Simulation summary

threefold-coordinated Si with two Si and one O neighbours and a dangling bond, near the SiO2/Si(001) interface (model 3), 0.7 Å into the Si from interface 2, total charge 0, reaction: Si-H + HF → Si-F + H2
functional: HISS
remark: one path at one site in one model; an end point may not be fully relaxed; the products have a lower arrangement; not checked against measurements
product-state energy referenced to the isolated neutral passivated defect and gaseous HF: -0.01 eV